The recoil ejection of Mo from the surface of F/Mo(100) at a coverage of 2.5 atoms/nm² (kick along the outward normal to Mo, 9 Mo-Mo and 1 Mo-F bonds to the surface, 1.70 Å below the highest atom, 0.79 nm² cell at 0 K, one trajectory at 7.291 eV recoil) was studied in r2SCAN molecular dynamics, where its upward displacement of the Mo atom at 15.09 fs equals 0.55 Å, its upward displacement of the Mo atom at 32.52 fs equals 1.08 Å, its upward displacement of the Mo atom at 51.47 fs equals 1.56 Å, its upward displacement of the Mo atom at 71.09 fs equals 2.00 Å, its upward displacement of the Mo atom at 100.51 fs equals 2.55 Å and its upward displacement of the Mo atom at 133.2 fs equals 3.04 Å.